formula & space group & method & elastic shear modulus [GPa] & E [GPa] \\
\hline
RbUO3 & Pm-3m & r2SCAN meta-GGA & 75 & 193 \\
ZnLaGeO & P4/nmm, no. 129 & r2SCAN meta-GGA & 35 & 90 \\
Hf$_2$S$_3$ & C2/m, no. 12 & r2SCAN+rVV10 & 57 & 143 \\
SnBeCu$_2$Te$_4$ & I-42m, no. 121 & r2SCAN meta-GGA & 27 & 69 \\
MoScO$_4$ & Pbcn, no. 60 & r2SCAN+U & 85 & 221 \\
BaSe$_2$ & C2/c, no. 15 & r2SCAN+rVV10 & 13 & 35 \\
olivine ScLiGeO$_4$ & - & r2SCAN meta-GGA & 63 & 157 \\
Nb$_7$RuBa$_8$O$_{28}$ & P1, no. 1 & r2SCAN meta-GGA & 19 & 52 \\